compound	space group	functional	remark	InGa₃As₄–InGa₃Sb₄ mixing energy (Pmm2 endmembers as reference) [meV per atom]
InGa₃Sb₂As₂	Pmm2	r2SCAN+SOC	doubtful: it includes the strain energy of another functional's geometry	30.19